Calculated properties

- the transition state of the gas-phase ligand exchange Ni(Me-amd)2 + AlH3 → NiH(Me-amd) + AlH2(Me-amd), triplet path, step 2 of 2; Me-amd: N,N'-dimethylacetamidinate: ωB97X-D3(BJ) magnitude of ν_imag 152 cm^-1, r_Ni–Al (extra reactant–reactant bond) 2.33 Å, Ni-Al MBO (additional reactant–reactant bond) 0.45, r_Ni–H (extra reactant–reactant bond) 1.71 Å, Ni-H MBO (additional reactant–reactant bond) 0.40, Σq_Hirshfeld (atoms of reactant 1) 0.05 e
- RuSi (Pm-3m), Ge migration by the vacancy mechanism, on Si's site, paired with a vacancy of Si: optB86b-vdW on r2SCAN geometries (remark: the same calculation in r2SCAN missed its lab check) Ea for diffusion at constant cv 1.71 eV
- ordered Hf0.5Zr0.5O2 (Pc), Y substitutional on Zr, polar orthorhombic phase, Hf and Zr in alternate (001) planes, charge +1, spin 1, about C1 symmetry, nucleus: O with 2 Hf at 2.11 to 2.15 Å, 1 O at 2.34 Å and 1 Y at 2.39 Å, 2.95 Å from the atom with the most spin: DD-PBE0 on HSE06 geometries (remark: a lower, rearranged state exists) ¹⁷O isotropic hyperfine coupling constant -23.4 MHz, axial component of the ¹⁷O hyperfine tensor, (A∥ − A_iso)/2 -46.6 MHz, nuclear quadrupole coupling constant of ¹⁷O -10.0 MHz, local spin population from Voronoi analysis 0.596 electrons
- TiC (Fm-3m), Os migration by the vacancy mechanism, on Ti's site, paired with a vacancy of Ti, rich limits set by the pure elements or spontaneous vacancies, ignoring other compounds: r²SCAN (remark: this method missed its lab check; a lower path may be missing; diffusion in real samples may be far faster) diffusion activation energy at the equilibrium vacancy concentration under Ti-rich conditions 10.80 eV, diffusion activation energy at the equilibrium vacancy concentration under C-rich conditions 10.00 eV
- (001)-oriented fluorinated monoclinic HfO2 with 7.6 bridging F per nm², then modified by 5.7 exchanges per nm² of O for 2 F, recoil ejection of F from the surface, 1.06 nm² slab at 0 K, F launched at 16.62 eV along the outward normal from 2.37 Å below the top atom, 3 bonds to substrate Hf, single run: r2SCAN molecular dynamics vertical rise Δz of F at 44.93 fs 3.56 Å, vertical rise Δz of F at 55.16 fs 4.01 Å, vertical rise Δz of F at 67.64 fs 4.52 Å
- α-quartz SiO2, Hf substitutional on Si next to a Hf substitutional on Si, charge +1, spin 1/2, about C1 symmetry, nucleus: Si with 4 O at 1.61 Å, 4.22 Å from the atom with the most spin: DD-PBE0 on HSE06 geometries (remark: the isotropic part lacks core polarization) A_iso(²⁹Si) -0.61 MHz, ²⁹Si anisotropic HFCC A_aniso (A∥ = A_iso + 2A_aniso) -0.24 MHz
- W(110), with half a layer of O in threefold hollows (2×1), C atom (in C6H14N; bonded to 3 H and C; one of 4 alike) of the adsorbed product of the step SiH3(NiPr2) → SiH3* + NiPr2*, coverage 0.88 per nm²: r2SCAN ΔSCF on r2SCAN+rVV10 geometries (remark: its lab check passed, but had no case like this; the product may have lower forms) C 1s core-level binding energy relative to EF (calibrated against one experimental peak) 284.29 eV
- substrate-free alpha-Al2O3 film (R-3c corundum) with (10-10) orientation and 12 layers of cations, indexing cell: 4.8 × 4.8 × 13.0 Å, surface substitution: O → 2 F, count on each face: 2 per 62 Å² cell: PBEsol on r2SCAN+rVV10 geometries (remark: not checked against measurements) magnitude of the vacuum potential step across the slab 0.00 eV
- Zn_1 on Mo(211): RPBE (remark: the same calculation in r2SCAN+rVV10 missed its lab check on metal adatoms) energy of adsorption from the free atom (negative for stable adsorption) -1.464 eV
- Si(100)-2×1 with the dangling bond of every dimer atom saturated by one Cl, etch step (*O)2(*SiCl)SiCl + Cl2(g) → (*O)2SiCl2 + *SiCl2 (Cl2 breaking the Si-Si dimer bond; O inserted in two of its back bonds), periodic slab with a lateral area of 1.18 nm²: transition-state theory on RPBE//r2SCAN+rVV10 (remark: r2SCAN+rVV10 missed its lab check on barriers; a lower path may exist) common logarithm of the rate in s⁻¹ per empty site for crossing the barrier from the gas at 1 Torr and 25 °C -21.7, common logarithm of the rate in s⁻¹ per empty site for crossing the barrier from the gas at 1 Torr and 250 °C -11.4, common logarithm of the rate in s⁻¹ per empty site for crossing the barrier from the gas at 1 Torr and 600 °C -5.7
- hydroxylated monoclinic ZrO2(-111), with 4.5 bridging OH per nm², N atom (bonded to H, N and C; donating an H bond to O) of intact adsorbed benzotriazole, coverage 0.75 per nm²: HSE06 ΔSCF on r2SCAN+rVV10 geometries (remark: its lab check passed, but had no case like this; at best metastable, as a reacted form is lower; a bond of the surface opens) binding energy Eb of the nitrogen 1s level with respect to the vacuum level of the surface without adsorbates (calibrated to one measured line) 405.48 eV
- substitutional P at a site 4.4 Å below the Ru(10-11) surface: r2SCAN+rVV10 on rescaled rev-vdW-DF2 geometries (remark: the same calculation in rev-vdW-DF2 missed its lab check on pure metals) P-on-Ru defect formation energy E_f (chemical potentials: gas-phase PH3 − 3/2 H2 for P, elemental solid for Ru) 0.35 eV
- wurtzite GaN, Cd substitutional on Ga next to a Ca substitutional on Ga, charge +1, spin 3/2, about C1 symmetry, nucleus: Ga with 4 N at 1.92 to 1.96 Å, 1.96 Å from the atom with the most spin, the higher in isotropic coupling's size of 2 such: PBEsol on HSE06 geometries (remark: a state with opposed spins is lower; the ground state is unsure; the isotropic part lacks core polarization) ⁶⁹Ga isotropic hyperfine coupling -19.7 MHz, Ga-69 dipolar hyperfine constant A_dip (A∥ = A_iso + 2A_dip) 0.74 MHz
- a parallel bilayer of MoSi2N4 sliding from AbBcBbA BcCaCcB to AbBcBbA CaAbAaC stacking, under a vertical pressure of 4 GPa, sites lettered from the bottom, anions in capitals: LDA (remark: not checked against measurements) shear domain wall energy γDW from the Frenkel-Kontorova model 2.266 eV/nm, FK-model line energy of a tensile stacking boundary 3.834 eV/nm, tensile domain-wall width w from the Frenkel-Kontorova (FK) model 8.28 nm
- cubic InP (F-43m), In antisite on the P site, charge +2, spin 1, about C3v symmetry, nucleus: P with 4 In at 2.54 to 2.59 Å, 3.99 Å from the atom with the most spin, mean of 3 alike: r2SCAN on HSE06 geometries (remark: the ground state is unsure) local spin population from Voronoi analysis 0.047 electrons
- Cl transfer from adsorbed SiCl3N(CH3)2 to the Mo/Si-terminated tetragonal MoSi2(110) surface to give SiCl2N(CH3)2* and Cl*: rev-vdW-DF2 (remark: not checked against measurements) reaction energy relative to isolated adsorbed species, without coadsorbate interactions -0.70 eV
- amorphous 4:1:1 indium-gallium-zinc oxide, O atom (bonded to 2 In and 1 Zn; 2.39 Å from the defect) at an O vacancy holding one H (charge -1; as H on metal; the missing O was bonded to 4 In; nearest metals In at 1.8 Å, In at 2.1 Å, In at 2.5 Å, In at 2.5 Å and Ga at 3.4 Å): r²SCAN (remark: not checked against measurements; a learned potential made the glass; it may ionize in a larger cell; metals trap two of the electrons, and in HSE06 such forms are almost never as stable as charge +1; without the cell's charged background, about 0.2 eV higher per unit of positive charge; with the core hole its sign may differ) O 1s binding energy shift without final-state effects, relative to the O average in the defect-free film -0.63 eV, O 1s binding energy shift in the initial-state approximation, relative to the same atom without the defect -0.28 eV
- bare Ir(111), surface Ir atom (bonded to 9 Ir, and to C and Co of the adsorbate; 0.2 Å above the adsorbate-free surface's top heavy atom) beside reacted Co(CO)3(NO) (split into C2CoNO3 (on Ir) and CO (on Ir)), coverage 0.98 per nm²: r2SCAN on r2SCAN+rVV10 geometries (remark: other products may be lower) ground-state q_Bader(Ir) 0.01 e, final-state Bader charge of Ir, including the core-hole charge -0.14 e
- reaction CoO(Cp)* → Co(Cp)* + O* on Co(0001): harmonic transition-state theory on RPBE//rev-vdW-DF2 log₁₀ of the forward rate constant kf (s⁻¹) at 200 °C 8.3, log₁₀ of the forward rate constant kf (s⁻¹) at 300 °C 9.1, log₁₀ of the forward rate constant kf (s⁻¹) at 400 °C 9.7, log10 of the reverse rate constant in s⁻¹ at 300 °C, per site at unit coverages 8.3
- isolated Br atom on unsupported graphene containing an SW(55-77) defect: rev-vdW-DF2 on r2SCAN+rVV10 geometries (remark: barely checked against measurements) E(host) + E(free atom) − E(host + atom) at the lowest-energy site 1.08 eV, deepest-site binding energy relative to ½ Br2 (negative if favourable) 0.15 eV, relative stability vs an adatom on the pristine sheet at the deepest site (negative = more stable) -0.22 eV
- otherwise uncovered (110) GaAs at a lateral lattice strain of +3.0%, reaction H* + H* → H2(g) (recombinative desorption) at two bonded surface atoms (Ga-H and As-H), 1.44 nm² slab cell: transition-state theory on HSE06-D3(BJ)//r2SCAN+rVV10 (remark: r2SCAN+rVV10 missed its lab check on barriers; a higher saddle may lie on the way) log₁₀ of the first-order rate constant for barrier crossing at 400 °C, in s⁻¹ 2.6, log₁₀ of the first-order rate constant for barrier crossing at 550 °C, in s⁻¹ 4.5, log₁₀ of the first-order rate constant for barrier crossing at 700 °C, in s⁻¹ 5.8
- hexagonal La2O3 (P-3m1), interstitial O next to interstitial O, charge -2, on the O site with 6 La at 2.73 Å, atom: O with 6 La at 2.50 to 2.62 Å and 8 O at 2.65 to 3.10 Å, part of the defect: HSE06 ΔSCF on r2SCAN geometries (remark: such values missed their lab check) ΔEB(O 1s) relative to the perfect-crystal O site average -1.25 eV
- rutile (TiO2), W substitutional on Ti, charge 0, spin 1, about Cs symmetry, nucleus: O with 2 Ti at 1.95 to 2.00 Å and 1 W at 1.99 Å, 4.6 Å from the atom with the most spin, mean of 2 alike: r2SCAN on HSE06 geometries local spin population from Voronoi analysis 0.039 electrons
- amorphous In-Ga oxide (In:Ga = 1:2), O atom (of a hydroxyl; neighbours Ga at 1.96 Å (which has 5 O), In at 2.17 Å (4 O); H at 0.978 Å; 0.98 Å from the defect) at interstitial H (charge -1; as a hydroxyl; nearest metals Ga at 2.4 Å, In at 2.8 Å, Ga at 2.9 Å, Ga at 3.1 Å and Ga at 3.4 Å): r2SCAN ΔSCF (remark: a learned potential made the glass; metals trap two of the electrons, and in HSE06 such forms are almost never as stable as charge +1; without the cell's charged background, about 0.2 eV higher per unit of positive charge) core-electron binding energy shift ΔCEBE of O 1s from the O mean in the defect-free film 0.80 eV
- the aqueous cleavage of the Si-O bond of Si(OSiH3)F2-OSiH3 (a cluster model of SiO2) by H3PO4 with H3O⁺, 3 further explicit waters, etchant at 1 mol/L, its parts already together, associative path: ωB97M-V/SMD//B3LYP-D4 (remark: this method missed its lab check) relative electronic energy of TS3 (Si-O scission, separated reactants set to zero) -8.7 kJ/mol, product complex (PC) electronic energy relative to infinitely separated reactants -22.1 kJ/mol
- ALD cycle of Ni(CH2CHCH2)Cp then N2O depositing Ni thermally on Ni(111), doses: 10 Pa for 2 s then 100 Pa for 10 s, with 5 s purges: a mean-field microkinetic model on rev-vdW-DF2 (worse than guessing on published processes) (remark: this model missed its lab check; may miss an oxide, with no Hubbard U; the model has no sink for the precursor's carbon, so any that stays limits growth; self-limited growth) net Ni deposition per ALD cycle at 300 °C 2.5 atoms/nm², net Ni deposition per ALD cycle at 400 °C 3.1 atoms/nm²
- AlN(10-10) with coadsorbed OH and H, one on each first-layer Al and N atom, respectively, Al atom (bonded to 3 C, and to O of the surface) of intact adsorbed AlMe3, adsorbate coverage of 1.08 per nm²: r2SCAN ΔSCF on r2SCAN+rVV10 geometries (remark: not checked against measurements; the surface is metastable, as it has a lower form) Al 2p3/2 binding energy shift relative to Al bonded to 3 C in gas-phase trimethylaluminum -2.43 eV, initial-state effect on the Al 2p3/2 CLBE shift, referenced to Al bonded to 3 C in AlMe3 vapor -1.27 eV, screening contribution to the Al 2p3/2 binding-energy shift relative to gas-phase TMA (Al bonded to 3 C) -1.16 eV
- bixbyite In2O3, Mg substitutional on In next to a Hf substitutional on In, charge state 0, In site with 6 O neighbours at 2.13–2.23 Å and In site with 6 O neighbours at 2.18 Å: r²SCAN (remark: such values missed their lab check) initial-state O 1s BE shift vs. the perfect crystal (avg. of 2 atoms, 3.5 Å from defect center) -0.51 eV, O 1s XPS binding energy shift from the pristine host (initial-state approximation, one atom 3.6 Å away from the defect center) 0.06 eV
- a rearranged form of amorphous Si3N4 with NH2 and NH, after adsorbing 5.2 HF per nm², 1.16 nm² cell: r2SCAN+rVV10 (remark: a rebuilt layer, which a real surface needn't reach; one patch of a glass that a learned potential made; the starting surface has a lower form) initial-state mean Bader charge of the surface nitrogen atoms that go on to bond 1 added H -1.97 e, Q_Bader (mean, after modification) of surface N bonded to 1 added H -1.57 e
- reaction Ni(dmap)2* → Ni(dmap)* + dmap* on Al/Ni-terminated NiAl(110) precovered with 1.8 CH3CH(CH2)CH3 per nm², 1.64 nm² cell, dmap: 1-dimethylamino-2-propoxide: harmonic transition-state theory on r2SCAN+rVV10//rev-vdW-DF2 (remark: the same calculation in rev-vdW-DF2 missed its lab check on clean surfaces' barriers; the path may rise further; only an estimate, as no saddle converged; may be too fast, as any rise to the separated fragments isn't counted; DFT didn't follow the whole path) log₁₀ of the forward rate constant kf (s⁻¹) at 200 °C 11.3, log₁₀ of the forward rate constant kf (s⁻¹) at 300 °C 11.7, log₁₀ of the forward rate constant kf (s⁻¹) at 400 °C 11.9
- In_i point defect near the interface of a-Al2O3 on a-InGa3Zn2O8, 1.7 Å from interface 1 on the a-InGa3Zn2O8 side, q = +3: 5 O neighbours, q = +1: 3 O + 1 Zn neighbours: r²SCAN (remark: one site in one model; shallow levels aren't counted; includes a wider rearrangement of the stack) q for E_VBM ≤ EF ≤ E_CBM in a-InGa3Zn2O8 3 e
- oxygen vacancy (V_O) in the vicinity of the HfSiO4/Si(001) interface, 0.7 Å into the amorphous HfSiO4 from interface 2, the lower (001) face of Si against HfSiO4, total charge +1, reaction: H in the O vacancy → the vacancy + H on a nearby anion: r2SCAN + transition-state theory with a kT/h prefactor (remark: one path at one site in one model; not checked against measurements) log10 of the forward rate constant (s⁻¹) from the ZPE-corrected barrier at 125 °C -10.9, log10 of the forward rate constant (s⁻¹) from the ZPE-corrected barrier at 400 °C -1.0, log10 of the ZPE-corrected reverse rate constant in s⁻¹ at 125 °C 3.1, log10 of the ZPE-corrected reverse rate constant in s⁻¹ at 400 °C 7.3